DFT results

the study of a defect in DD-RSH-CAM (with r2SCAN's lattice and size correction) gives interstitial H in Na2ZnO2 (P21/c) a DD-RSH-CAM donor ionization energy of interstitial hydrogen (level below EC) of 0.47 eV, an EA − E_VBM of the defect (DD-RSH-CAM) of 4.63 eV, a deepest defect level from the nearest band edge (DD-RSH-CAM) of 0.47 eV and a DD-RSH-CAM formation energy of H_i⁺ at the VBM referenced to H2 gas of -3.11 eV.

the study of a defect in DD-RSH-CAM (with r2SCAN's lattice and size correction) predicts that an interstitial H atom in tetragonal Zn2GaO3F (P4_1) has a DD-RSH-CAM donor ionization energy of interstitial hydrogen (level below EC) of 0.41 eV, an EA − E_VBM of the defect (DD-RSH-CAM) of 5.00 eV, a deepest defect level from the nearest band edge (DD-RSH-CAM) of 0.41 eV and a DD-RSH-CAM formation energy of H_i⁺ at the VBM referenced to H2 gas of -2.89 eV.